Calculated properties

Q: What does HSE06-D3(BJ)//r²SCAN+rVV10 give for the reaction O-H* + Al(NMe2)3 → O-Al(NMe2)2* + HNMe2 (first ligand exchange) on α-cristobalite SiO2(101) with a single-silanol density of 4.9 nm⁻² (in-plane supercell area of 1.63 nm²) (remark: not checked against measurements)?
A: The binding energy of the reactant to the surface (negative if bound) is -1.59 eV, the overall reaction energy ΔE (isolated reactants → isolated products) is -1.41 eV, the net energy change from isolated reactants to isolated products at the most favorable site examined is -2.13 eV, the reaction energy from isolated reactants to adsorbed products (before desorption) is -3.19 eV and the gaseous product desorption energy is 1.78 eV.